DFT results

compound & symmetry & case & functional & valence band maximum below the vacuum level [eV] \\
\hline
CuPtBiS₃ & P2₁2₁2₁, No. 19 & (001) face, 18.7 Å thin film & HSE06 hybrid DFT & 5.54 \\
ScInN₂ & Pmc2₁, No. 26 & (010) face, 6.1 Å thin film & HISS & 6.12 \\